DFT results

2H-WSe2, shear strain of +2.25% between the [1-100] and [11-20] directions / SevenNet-l3i5+D3(BJ) (machine-learned potential) / strain-induced change in total energy 1.322 meV/atom / shear stress component 0.953 GPa
monoclinic AlScGe2O7 (C2) / r2SCAN+rVV10 / me* 0.44 m_e
Sr2HfPtO6 (C2/m) / SOGGA11-X / computed minimum direct energy gap 5.907 eV
tetragonal CsZnTlF4 (I4mm) / hybrid DFT (HSE06) (remark: without LO-TO splitting) / highest Γ-point phonon frequency 390 cm^-1
AuGaTe2 (I-42d) / hybrid DFT (HSE06) / computed bandgap 0.27 eV
hexagonal MgAgBi (P6_3mc) / mBEEF / formation energy per atom -0.15 eV per atom
cubic CaLaCoGa (F-43m) / DFT (PBEsol) (remark: not the ground state; without LO-TO splitting) / highest Γ-point phonon frequency 194 cm^-1
CaAg4P2 (Cmmm), +0.8% biaxial strain in the (001) plane / hybrid DFT (HSE06) / mean atomic volume 18.7 Å³/atom
orthorhombic ordered Ba0.5Sr2.5SiO5 (Fmm2), biaxial ε∥ = -1.2%, (001) plane / DFT (r2SCAN) / computed bandgap 4.33 eV
tetragonal KRbRuSe2Cl4 (I-4m2) / B3LYP / computed minimum direct energy gap 1.380 eV
monoclinic Mn2FeCoAs8 (C2/m) / rVV10 (remark: doubtful: it includes the strain energy of another functional's geometry) / MnFeAs4–MnCoAs4 mixing energy (P2/m endmembers as reference) 4.150 meV/atom
Zn4OS3 (Pmn21) / DFT (r2SCAN) / mean atomic volume 17.3 Å³/atom
orthorhombic WMoRuNi (Pmmm) / hybrid DFT (HSE06) / mean atomic volume 13.6 Å³/atom
monoclinic CaZrP2O8 (C2/m) / DFT (r2SCAN) / me* 1.68 m_e
trigonal LaInCN2O2 (P3m1), fixed LaYCN2O2 cell / DFT (r2SCAN) / lowest zone-centre optic mode frequency (negative when imaginary) 73.34 cm^-1 / average ε∞ 4.470 / polarization-averaged long-wavelength refractive index 2.114 / signed birefringence (nε − nω) 0.319
InGaO3 II, at a pressure of 3 GPa / DFT (r2SCAN) / lowest zone-centre optic mode frequency (negative when imaginary) 87.57 cm^-1
orthorhombic Nb4VZn (Amm2) / DFT (PBEsol) / mean density of states in a window of roughly ±0.4 eV centred on EF 1.062 states/eV per atom / polycrystalline shear modulus in the Voigt-Reuss-Hill approximation 48.87 GPa / E_Hill 134.2 GPa / maximum phonon frequency at Γ (simulation cell) 241.7 cm^-1 / V5Zn–Nb5Zn mixing energy (Cmmm endmembers as reference) 26.40 meV/atom / Poisson's ratio (Voigt–Reuss–Hill average) 0.373
trigonal BaRhO6I (P312), shear strain of +4.5% between the [11-20] and [0001] directions / DFT (r2SCAN) / lowest zone-centre optic mode frequency (negative when imaginary) 72.57 cm^-1 / average ε∞ 4.324 / polarization-averaged long-wavelength refractive index 2.079
tetragonal NbTi3 (I4/mmm) / DFT (r2SCAN) / density 5.604 g/cc / average nearest-neighbor distance 2.827 Å / lattice constant a 3.998 Å / c lattice constant 8.769 Å / average distance from the Ti site to its 12 nearest neighbors 2.920 Å
NiAs-type IrSn (P6_3/mmc) / HSE12s / computed bandgap 0.00 eV
orthorhombic BaZn2AlSn (Fmm2) / DFT (PBEsol) / mean density of states in a window of roughly ±0.4 eV centred on EF 0.340 states/eV per atom
monoclinic Be2Sn2BiSb3 (C2) / rev-vdW-DF2 (remark: doubtful: it includes the strain energy of another functional's geometry) / formation energy per atom 0.07 eV per atom
cubic MgTiRuIr (F-43m), biaxial ε∥ = +2%, (111) plane / OFR2 / mean density of states in a window of roughly ±0.2 eV centred on EF 0.698 states/eV per atom / ⟨vF⟩ 4.420 10⁵ m/s / strain-induced change in total energy 11.26 meV/atom / average of the two in-plane principal stresses (tension taken as positive) 6.456 GPa
LaAg2Al2 (I4/mmm), +1.5% biaxial strain in the (110) plane, other dimensions held / hybrid DFT (HSE06) / lowest zone-centre optic mode frequency (negative when imaginary) 56.97 cm^-1